Calculated properties

formula & symmetry & functional & result \\
\hline
TlCl2Br & Cm & HSE06+D3 & mean interatomic distance between thallium and its 6 nearest neighbouring atoms 2.652 Å \\
monoclinic Tl$_{4}$InBr$_{3}$I$_{2}$ & C2/m & r2SCAN & mean interatomic distance between thallium and its 6 nearest neighbouring atoms 3.428 Å; mean interatomic distance between indium and its 6 nearest neighbouring atoms 3.448 Å \\